Computed values

When a bilayer van der Waals heterostructure of MgCl2 on PtSe2 in the antiparallel AbC AcB configuration (atomic planes listed from the bottom, A/B/C for anions, layers strained to share one in-plane unit cell) is calculated with rev-vdW-DF2 (remark: not checked against measurements; sensitive to the choice of valence shells), the vertical distance between the nearest atomic planes of adjacent layers is 3.156 Å.

We ran LDA on bilayer ZnCl2 on PtS2 (CdI2-type, parallel, AbC AbC) (atomic planes listed from the bottom, A/B/C for anions, layers strained to share one in-plane unit cell) (remark: not checked against measurements) and found that its vertical distance between the nearest atomic planes of adjacent layers is 2.891 Å, its electrostatic potential of the top vacuum region relative to the bottom one is 259.0 mV, its interlayer shear mode of rigid layers is 19.2 cm⁻¹ and its out-of-plane rigid-layer mode frequency is 31.0 cm⁻¹.

When a bilayer of GaSe-type Ga2SSe (Se-Ga-Ga-S from the bottom) on SnS2 in AbC AccA stacking (atomic planes listed from the bottom, A/B/C for anions, layers strained to share one in-plane unit cell) is calculated with r2SCAN+rVV10 (remark: not checked against measurements), the vertical distance between the nearest atomic planes of adjacent layers is 3.190 Å, the electrostatic potential of the top vacuum region relative to the bottom one is -144.5 mV, the interlayer shear mode of rigid layers is 16.5 cm⁻¹, the out-of-plane rigid-layer mode frequency is 29.6 cm⁻¹ and the sheet density of electrons donated by the lower layer to the upper layer is -2.53 ×10¹² cm⁻².

When the SeWS/SWSe bilayer of Janus WSSe in the AbA BcB configuration (1 GPa pressure applied perpendicular to the layers, first letter is the lowest site, anion sites in capitals) is calculated with rev-vdW-DF2 (remark: not checked against measurements; sensitive to the choice of valence shells), the vertical distance between the nearest atomic planes of adjacent layers is 2.898 Å.

We ran r2SCAN+rVV10 on a parallel bilayer of GaS in AbbA BccB stacking (at +4% biaxial strain, sites lettered from the bottom, anions in capitals) (remark: not checked against measurements) and found that its vertical distance between the nearest atomic planes of adjacent layers is 3.120 Å, its electrostatic potential of the top vacuum region relative to the bottom one is 4.5 mV, its interlayer shear mode of rigid layers is 17.8 cm⁻¹, its out-of-plane rigid-layer mode frequency is 31.0 cm⁻¹, its difference in mean electrostatic potential at the atomic sites (upper layer minus lower) is 3.3 mV and its sheet density of electrons donated by the lower layer to the upper layer is 0.33 ×10¹² cm⁻².

We ran LDA on a bilayer of HfSSe (S-Hf-Se from the bottom) on HfSSe (Se-Hf-S from the bottom) in AcB CaB stacking (stacking written from the bottom layer up, anion sites capitalized) (remark: not checked against measurements) and found that its vertical distance between the nearest atomic planes of adjacent layers is 2.900 Å, its electrostatic potential of the top vacuum region relative to the bottom one is -39.2 mV, its interlayer shear mode of rigid layers is 11.7 cm⁻¹, its out-of-plane rigid-layer mode frequency is 29.7 cm⁻¹ and its difference in mean electrostatic potential at the atomic sites (upper layer minus lower) is -29.8 mV.

We ran LDA on a pair of parallel-oriented WSi2N4 septuple layers stacked AbBcBbA BcCaCcB from bottom to top (biaxial strain of +4%, stacking sequence read from the bottom up, capital letters denote anions) (remark: not checked against measurements) and found that its vertical distance between the nearest atomic planes of adjacent layers is 2.944 Å, its electrostatic potential of the top vacuum region relative to the bottom one is 234.5 mV, its interlayer shear mode of rigid layers is 17.1 cm⁻¹, its out-of-plane rigid-layer mode frequency is 25.1 cm⁻¹ and its difference in mean electrostatic potential at the atomic sites (upper layer minus lower) is 228.8 mV.

We ran rev-vdW-DF2 on a parallel bilayer of GaSe-type AlTe in AbbA BccB stacking (stacking written from the bottom layer up, anion sites capitalized) (remark: not checked against measurements; sensitive to the choice of valence shells) and found that its vertical distance between the nearest atomic planes of adjacent layers is 3.473 Å.

When a 180°-twisted GeI2 bilayer with AbC AcB stacking (stacking written from the bottom layer up, anion sites capitalized) is calculated with LDA (remark: not checked against measurements), the vertical distance between the nearest atomic planes of adjacent layers is 3.222 Å, the electrostatic potential of the top vacuum region relative to the bottom one is 11.7 mV, the interlayer shear mode of rigid layers is 13.6 cm⁻¹, the out-of-plane rigid-layer mode frequency is 27.0 cm⁻¹ and the difference in mean electrostatic potential at the atomic sites (upper layer minus lower) is 11.8 mV.

We ran rev-vdW-DF2 on a parallel bilayer of GaSe-type AlS in AbbA BccB stacking (sites lettered from the bottom, anions in capitals) (remark: not checked against measurements) and found that its vertical distance between the nearest atomic planes of adjacent layers is 3.171 Å, its electrostatic potential of the top vacuum region relative to the bottom one is 9.2 mV, its interlayer shear mode of rigid layers is 20.3 cm⁻¹, its out-of-plane rigid-layer mode frequency is 40.7 cm⁻¹ and its difference in mean electrostatic potential at the atomic sites (upper layer minus lower) is 8.2 mV.

We ran LDA on a bilayer of SnSSe (Se-Sn-S from the bottom) on SnSe2 in AbC AcB stacking (atomic planes listed from the bottom, A/B/C for anions, layers strained to share one in-plane unit cell) (remark: not checked against measurements) and found that its vertical distance between the nearest atomic planes of adjacent layers is 2.754 Å, its electrostatic potential of the top vacuum region relative to the bottom one is -268.2 mV, its interlayer shear mode of rigid layers is 22.1 cm⁻¹ and its out-of-plane rigid-layer mode frequency is 32.4 cm⁻¹.

We ran rev-vdW-DF2 on AcBbA BcCaB-stacked bilayer Al2Te3 (α-In2Se3 structure) with the tetrahedral sides facing each other (stacking written from the bottom layer up, anion sites capitalized) (remark: not checked against measurements; sensitive to the choice of valence shells) and found that its vertical distance between the nearest atomic planes of adjacent layers is 3.486 Å.